Calculated properties

r²SCAN run on RbB2F7 (space group C2, No. 5) finished: mean atomic volume = 15.9 Å³ per atom